Calculated properties

SrRhNiGa2 (space group I-4m2) by DFT-PBEsol -> ρλ figure of merit for basal-plane transport 21.80 10⁻¹⁶ Ω m², out-of-plane (c-axis) ρλ product 13.36 10⁻¹⁶ Ω m², ν_VRH 0.281, longitudinal sound speed in the polycrystalline material 4.347 km/s, transverse wave speed c_T in a polycrystalline solid 2.397 km/s, Debye temperature from elastic constants 302.8 K
Ba2Ga (space group I4/mmm, tetragonal) by DFT-PBEsol -> ρλ figure of merit for basal-plane transport 17.22 10⁻¹⁶ Ω m², out-of-plane (c-axis) ρλ product 50.31 10⁻¹⁶ Ω m², ν_VRH 0.214, longitudinal sound speed in the polycrystalline material 2.592 km/s, transverse wave speed c_T in a polycrystalline solid 1.564 km/s, Debye temperature from elastic constants 150.3 K
B2 RuAl (space group Pm-3m), -4.5% uniaxial strain along [111], other dimensions held by DFT-PBEsol -> ρλ figure of merit for basal-plane transport 5.433 10⁻¹⁶ Ω m², out-of-plane (c-axis) ρλ product 5.367 10⁻¹⁶ Ω m², E_strain 38.88 meV atom⁻¹, σ_uniaxial (tensile > 0) -22.62 GPa
fcc palladium, -0.75% biaxial strain parallel to (111) by optB86b-vdW -> ρλ figure of merit for basal-plane transport 3.936 10⁻¹⁶ Ω m², out-of-plane (c-axis) ρλ product 4.595 10⁻¹⁶ Ω m², E_strain 1.419 meV atom⁻¹, avg. in-plane stress (+ = tension) -2.224 GPa
MgSiZr2 (space group P4/mmm, tetragonal) by DFT-r2SCAN -> ρλ figure of merit for basal-plane transport 9.716 10⁻¹⁶ Ω m², out-of-plane (c-axis) ρλ product 10.87 10⁻¹⁶ Ω m²
ClLa2N (space group R-3m, rhombohedral) by DFT-r2SCAN -> ρλ figure of merit for basal-plane transport 29.59 10⁻¹⁶ Ω m²
Mg2PdIn (space group P4/mmm) by DFT-r2SCAN -> ρλ figure of merit for basal-plane transport 10.73 10⁻¹⁶ Ω m², out-of-plane (c-axis) ρλ product 9.702 10⁻¹⁶ Ω m²
CClLa2 (space group R-3m, rhombohedral) by BEEF-vdW -> ρλ figure of merit for basal-plane transport 15.80 10⁻¹⁶ Ω m², out-of-plane (c-axis) ρλ product 89.22 10⁻¹⁶ Ω m²